At the PET-OMat-S (machine-learned potential) level, tetragonal Al3P2As(100) [I-4m2, #119] (9.9 Å film) shows a surface formation energy of 0.82 J/m^2. According to r2SCAN+rVV10, a free-standing 2D crystal of monoclinic scandium chloride (Sc5Cl8) [C2/m, #12] (2 layers) has a work function φ of 3.45 eV.